DFT results

We ran DFT (PBEsol) on antifluorite Na2Te (-0.8% biaxial strain parallel to (001)) and found that its calculated Eg^dir is 2.040 eV. When CdMgSe2 (P3m1) is calculated with PET-OMAD-S (machine-learned potential), the cell volume per atom is 27 A^3/atom. When CsO (Immm) is calculated with r2SCAN meta-GGA, the distance from O to its farthest first-shell neighbor is 1.511 Å. When O4SiSn (Cmmm) is calculated with DFT (PBE), the hole effective mass (harmonic mean over directions) is 1.409 mₑ.